Task: estimate the r²SCAN result for Cu₂NbHf in Pccm, No. 49.
Answer: D_calc 10.56 g/cc, formation energy with respect to competing phases 47 meV per atom, cohesion energy 5.23 eV/atom and total DOS at the Fermi energy 0.59 per eV per atom

Q: What does r²SCAN give for TiSi₂N₄ in R-3m, No. 166?
A: The D_calc is 3.63 g/cc, the formation energy with respect to competing phases is 127 meV per atom and the cohesion energy is 6.04 eV/atom.

Task: estimate the r²SCAN result for Y2CoVN4 in P21/c (no spin).
Answer: D_calc 5.98 g/cc, cohesion energy 5.80 eV/atom and total DOS at the Fermi energy 0.507 per eV per atom

Task: estimate the r²SCAN result for PtY₂O₅ in C2/m, No. 12.
Answer: D_calc 6.90 g/cc, formation energy with respect to competing phases 79 meV per atom and cohesion energy 6.19 eV/atom